Calculated properties

| compound | space group | theory | result |
|---|---|---|---|
| tetragonal Fe2Ir9Cu | P4/mmm, tetragonal | r²SCAN+SOC | Fe orbital magnetic moment (spin quantization axis along c) 0.090 μ_B; mL(Fe) with spins along the a direction 0.072 μ_B |
| tetragonal SrFe2As2 (strontium iron arsenide) | I4/mmm, tetragonal | r²SCAN+SOC | orbital magnetic moment of iron with spins along [1 −1 0] 0.068 μ_B; Fe orbital magnetic moment (spin quantization axis along c) 0.066 μ_B |
| tetragonal Ta2CrPt9 | P4/mmm, tetragonal | r²SCAN+SOC | Ta orbital magnetic moment (spin quantization axis along c) -0.020 μ_B; Cr orbital magnetic moment (spin quantization axis along c) 0.066 μ_B; mL(Ta) with spins along the a direction -0.022 μ_B; mL(Cr) with spins along the a direction 0.043 μ_B |
| Ba3CeFe2O8 | P-3m1 | r²SCAN+SOC | orbital moment μL of Ce for spins parallel to [0.50 1 0.39] -0.040 μ_B; orbital moment μL of Fe for spins parallel to [0.50 1 0.39] 0.013 μ_B; mL(Fe) with spins along the a direction 0.014 μ_B |